Calculated properties

crystal; symmetry; system; functional; remark; result
intermetallic Mg₅Pd; P4/mmm, tetragonal; neutral vacancy on the palladium sublattice, 24-atom cell, Pd-rich; HSE06; doubtful: it includes the strain energy of another functional's geometry; formation energy 2.04 eV
Rh₂CoSe₆ (rhodium cobalt selenide); C2/m, monoclinic; (110) facet, 10.7 Å film; PBEsol; -; density of states within about 0.2 eV of the Fermi level 0.554 states/eV per atom
CaRhBi2; P4/nmm; Mg substituting for Bi (8-fold site), 1 in 16; r2SCAN+SOC; -; density of states within about 0.4 eV of the Fermi level 0.610 states/eV per atom
intermetallic Mo₄Cr; I4/m, tetragonal; -; r2SCAN+rVV10; -; volume 14.7 Å³/atom
(111) intermetallic Ca₈Rh surface; Fm3̄m, cubic; 19.1 Å film; r²SCAN; -; work function 2.86 eV
intermetallic Ba₄CaAg; P4/mmm, tetragonal; -; PET-OMAD-S (machine-learned potential); -; "elastic constant C44 9.27 GPa; Poisson's ratio (Hill average) 0.240; longitudinal speed of sound in a polycrystal 2.292 km/s; transverse speed of sound in a polycrystal 1.340 km/s; elastic Debye temperature 123.1 K"
In4Au3SnBi; P3m1; Ga substituting for In (site 4 of 4), 1 in 16; rev-vdW-DF2; -; density of states within about 0.4 eV of the Fermi level 0.367 states/eV per atom
SnGe3Se3S; Amm2; -; B3LYP; -; calculated band gap 1.09 eV